First-principles data

A neutral vacancy on the In sublattice (VIn) (site 1 of 4) in monoclinic In4Al3As6Sb (#8) (42-atom cell, μi = μi(pure element)) was studied in SevenNet-l3i5+D3(BJ) (machine-learned potential), where its formation energy E_f equals 1.9 eV.

A neutral vacancy on the Ga sublattice (VGa) in trigonal MgRhGa (#157) (27-atom cell, μi = μi(pure element)) was studied in r2SCAN+rVV10 (remark: doubtful: it includes the strain energy of another functional's geometry), where its formation energy E_f equals 2.0 eV.

A neutral vacancy on the O sublattice (VO) in trigonal SrNiTeO6 (#149) (27-atom cell, μi = μi(pure element)) was studied in GGA-PBEsol, where its formation energy E_f equals 2.6 eV.

A neutral O self-interstitial (O_i) in cubic Ba6HfO8 (#225) (30-atom cell, μi = μi(pure element)) was studied in rMS-RPBEl (remark: doubtful: it includes the strain energy of another functional's geometry), where its formation energy E_f equals -0.2 eV.

Within rev-vdW-DF2, a neutral vacancy on the Zr sublattice (VZr) (site 2 of 3) in trigonal Zr3Ta2AlC2 (#156) (32-atom cell, μi = μi(pure element)) (remark: doubtful: it includes the strain energy of another functional's geometry) is found to have a formation energy E_f of 5.4 eV.

Within GGA-PBEsol, a neutral Pt vacancy in PtPd2Cu9 (P4/mmm) (48-atom cell, from the pure elements) is found to have a formation energy E_f of 2.0 eV.

A neutral He interstitial in Eu2H3Br (P-3m1) (24-atom cell, from the pure elements) was studied in r²SCAN, where its formation energy E_f equals 1.0 eV.

Within GGA-PBEsol, a neutral Ga antisite on the Pd site (GaPd) in orthorhombic Sc2Pd2Ga (#71) (30-atom cell, μi = μi(pure element)) is found to have a formation energy E_f of 0.7 eV.

A neutral Nb antisite on the Ta site (NbTa) (next to 8 Ta) in tetragonal Ta8Nb (#139) (Nb-rich case, periodic cell with 27 atoms) was studied in r2SCAN+rVV10 (remark: doubtful: it includes the strain energy of another functional's geometry), where its formation energy E_f equals 0.0 eV.

A neutral Nb antisite on the Mn site (NbMn) in cubic ZrNbMn4 (#216) (24-atom cell, μi = μi(pure element)) was studied in PET-OMat-S (machine-learned potential), where its formation energy E_f equals 0.7 eV.

A neutral H interstitial defect (H_i) in trigonal Ti2Si (#157) (Si-rich case, periodic cell with 27 atoms) was studied in DFT-LDA (remark: doubtful: it includes the strain energy of another functional's geometry), where its formation energy E_f equals -0.9 eV.

A neutral In vacancy (13-fold site) in Ag4CuIn (Cm) (36-atom cell, from the pure elements) was studied in vdW-DF2 (remark: doubtful: it includes the strain energy of another functional's geometry), where its formation energy E_f equals -1.0 eV.

A neutral O interstitial in KZrF5 (Immm) (28-atom cell, from the pure elements) was studied in DFT-LDA (remark: doubtful: it includes the strain energy of another functional's geometry), where its formation energy E_f equals 1.8 eV.

Within GGA-PBEsol, a neutral La antisite on the Mg site (LaMg) (next to 1 Au, 5 La, 4 Mg and 2 Pd) in orthorhombic Mg4La2PdAu (#38) (32-atom cell, μi = μi(pure element)) is found to have a formation energy E_f of 0.8 eV.

A neutral Cr antisite on the vanadium site (Cr_V) in tetragonal VCr3 (#123) (Cr-rich case, periodic cell with 32 atoms) was studied in r2SCAN+rVV10, where its formation energy E_f equals 0.9 eV.

A neutral vacancy on the Sr sublattice (VSr) (site 3 of 3) in hexagonal Sr7Au3 (#186) (Sr-rich case, periodic cell with 40 atoms) was studied in r2SCAN+SOC (remark: doubtful: it includes the strain energy of another functional's geometry), where its formation energy E_f equals 1.2 eV.

Within SevenNet-l3i5 (machine-learned potential), a neutral vacancy on the Cs sublattice (VCs) in orthorhombic Cs2Ag2HfSe4 (#21) (36-atom cell, μi = μi(pure element)) is found to have a formation energy E_f of 2.3 eV.

A neutral Li interstitial defect (Li_i) in trigonal CsKSeF6 (#149) (27-atom cell, μi = μi(pure element)) was studied in DFT-LDA (remark: doubtful: it includes the strain energy of another functional's geometry), where its formation energy E_f equals 0.7 eV.

A neutral Ga antisite on the Al site (GaAl) (site 1 of 7) in monoclinic ordered Ga0.25Al1.75NP (#8) (48-atom cell, μi = μi(pure element)) was studied in GGA-PBEsol, where its formation energy E_f equals 1.5 eV.

Within r²SCAN, a neutral vacancy on the Pd sublattice (VPd) (10-fold site) in monoclinic Ti3Co2Pd2As4 (#6) (33-atom cell, μi = μi(pure element)) is found to have a formation energy E_f of 0.9 eV.

A neutral Ir vacancy (site 1 of 2) in Mg2Ir3Zn3 (Amm2) (24-atom cell, from the pure elements) was studied in PET-OMat-S (machine-learned potential), where its formation energy E_f equals 0.9 eV.

A neutral vacancy on the S sublattice (VS) (site 2 of 4) in rhombohedral CdS (#160) (Cd-rich case, periodic cell with 32 atoms) was studied in optB86b-vdW (remark: doubtful: it includes the strain energy of another functional's geometry), where its formation energy E_f equals 1.4 eV.

Within r²SCAN, a neutral Sr antisite on the Ba site (SrBa) in tetragonal ordered Ba0.5Sr0.5Te (#123) (32-atom cell, μi = μi(pure element)) is found to have a formation energy E_f of 0.1 eV.

Within HSE, a neutral Si antisite on the Rh site (SiRh) in hexagonal La2RhSi3 (#191) (24-atom cell, μi = μi(pure element)) (remark: doubtful: it includes the strain energy of another functional's geometry) is found to have a formation energy E_f of 1.8 eV.

A neutral P antisite on the Ag site (PAg) in a sheet of Ag2CdP2S6 (33-atom cell, μi = μi(pure element)) was studied in r²SCAN, where its formation energy E_f equals 2.5 eV.

Within HSE, a neutral vanadium self-interstitial in trigonal Ba3Hf2VO9 (#164) (30-atom cell, μi = μi(pure element)) (remark: doubtful: it includes the strain energy of another functional's geometry) is found to have a formation energy E_f of 2.2 eV.

Within r2SCAN+SOC, a neutral vacancy on the Pt sublattice (VPt) (next to 2 Hf, 8 Pt and 2 Sc) in tetragonal ScHfPt6 (#123) (32-atom cell, μi = μi(pure element)) (remark: doubtful: it includes the strain energy of another functional's geometry) is found to have a formation energy E_f of 2.1 eV.

A neutral Mg vacancy in Mg2Sc3Ni3 (P63/mcm) (32-atom cell, from the pure elements) was studied in r2SCAN+rVV10, where its formation energy E_f equals 1.6 eV.

Within r²SCAN, a neutral vacancy on the S sublattice (VS) in a sheet of ordered Hf0.5Zr0.5STe (36-atom cell, μi = μi(pure element)) is found to have a formation energy E_f of 3.3 eV.

A neutral vacancy on the La sublattice (VLa) (13-fold site) in monoclinic La3GeN (#12) (30-atom cell, μi = μi(pure element)) was studied in HSE (remark: doubtful: it includes the strain energy of another functional's geometry), where its formation energy E_f equals 0.7 eV.

A neutral Ir antisite on the Te site (IrTe) in trigonal La6IrTe2 (#157) (27-atom cell, μi = μi(pure element)) was studied in GGA-PBEsol, where its formation energy E_f equals 3.0 eV.

Within BEEF-vdW, a neutral In-on-Al antisite in ZrZnInAl (Pmmm) (32-atom cell, from the pure elements) (remark: doubtful: it includes the strain energy of another functional's geometry) is found to have a formation energy E_f of 0.6 eV.